Computed values

B1 N1 (space group P$\bar{6}$2c) | r²SCAN+D4 | computed excess of a free layer's least direct gap over its band gap: 0.11 eV | depth of a free layer's highest filled level below the vacuum's: 6.04 eV | step in the vacuum level across a free layer: 0.00 eV | computed excess of a free layer's band gap over the crystal's: 0.73 eV | net moment of a free layer: 0 μB per nm²
CuGeSiO5 (space group P21/m) | r²SCAN+U+rVV10 | computed excess of a free layer's least direct gap over its band gap: 0.03 eV | depth of a free layer's highest filled level below the vacuum's: 7.47 eV | step in the vacuum level across a free layer: 0.01 eV | computed excess of a free layer's band gap over the crystal's: -0.11 eV | net moment of a free layer: 0 μB per nm²
I1 In1 Pb2 Te2 (space group Cmcm), orbitals: I In Pb Te | r²SCAN+rVV10 | computed excess of a free layer's least direct gap over its band gap: 0.02 eV | depth of a free layer's highest filled level below the vacuum's: 4.15 eV | step in the vacuum level across a free layer: 0.00 eV | computed excess of a free layer's band gap over the crystal's: 0.73 eV | net moment of a free layer: 0 μB per nm²
CaBiGe(OH)Se3 (space group C2/m) | r²SCAN+rVV10 | computed excess of a free layer's least direct gap over its band gap: 0.08 eV | depth of a free layer's highest filled level below the vacuum's: 1.52 eV | step in the vacuum level across a free layer: 0.00 eV | computed excess of a free layer's band gap over the crystal's: -0.18 eV | net moment of a free layer: 0 μB per nm²
Bi2 O4 Pb1 (space group Pcc2) | optB86b-vdW | computed excess of a free layer's least direct gap over its band gap: 0.00 eV | depth of a free layer's highest filled level below the vacuum's: 4.77 eV | step in the vacuum level across a free layer: 0.00 eV | computed excess of a free layer's band gap over the crystal's: 0.16 eV | net moment of a free layer: 0 μB per nm²
As9 H6 Ir9 N2 S9 (space group P2$_1$) | rev-vdW-DF2 | computed excess of a free layer's least direct gap over its band gap: 0.29 eV | depth of a free layer's highest filled level below the vacuum's: 1.96 eV | step in the vacuum level across a free layer: 0.00 eV | computed excess of a free layer's band gap over the crystal's: -0.37 eV | net moment of a free layer: 0 μB per nm²
Si$_7$C$_7$H (space group P$\bar{3}$m1) | r²SCAN+rVV10 | computed excess of a free layer's least direct gap over its band gap: 0.52 eV | depth of a free layer's highest filled level below the vacuum's: 3.02 eV | step in the vacuum level across a free layer: 0.00 eV | computed excess of a free layer's band gap over the crystal's: 0.00 eV | net moment of a free layer: 0 μB per nm²
Bi1 I1 Te1 (space group P3m1) | r²SCAN+D4 | computed excess of a free layer's least direct gap over its band gap: 0.35 eV | depth of a free layer's highest filled level below the vacuum's: 6.01 eV | step in the vacuum level across a free layer: 0.40 eV | computed excess of a free layer's band gap over the crystal's: 0.35 eV | net moment of a free layer: 0 μB per nm²
Bi1 S1 Sb1 Se2 (space group P$\bar{6}$m2), orbitals: Bi S Sb Se | r²SCAN+D4 | computed excess of a free layer's least direct gap over its band gap: 0.27 eV | depth of a free layer's highest filled level below the vacuum's: 5.88 eV | step in the vacuum level across a free layer: 0.12 eV | computed excess of a free layer's band gap over the crystal's: 0.28 eV | net moment of a free layer: 0 μB per nm²
Bi2MgO6 (space group P-31m) | r²SCAN+rVV10 | computed excess of a free layer's least direct gap over its band gap: 0.19 eV | depth of a free layer's highest filled level below the vacuum's: 8.67 eV | step in the vacuum level across a free layer: 0.00 eV | computed excess of a free layer's band gap over the crystal's: 0.78 eV | net moment of a free layer: 0 μB per nm²
Bi2 Cu2 O4 Pb2 Se1 Te1 (space group Pmma) | r²SCAN+rVV10 | computed excess of a free layer's least direct gap over its band gap: 0.20 eV | depth of a free layer's highest filled level below the vacuum's: 2.67 eV | step in the vacuum level across a free layer: 0.00 eV | computed excess of a free layer's band gap over the crystal's: 0.40 eV | net moment of a free layer: 0 μB per nm²
Al1 Ga1 H3 N1 Se3 (space group P2$_1$) | rev-vdW-DF2 | computed excess of a free layer's least direct gap over its band gap: 0.00 eV | depth of a free layer's highest filled level below the vacuum's: 3.28 eV | step in the vacuum level across a free layer: 0.00 eV | computed excess of a free layer's band gap over the crystal's: 0.08 eV | net moment of a free layer: 0 μB per nm²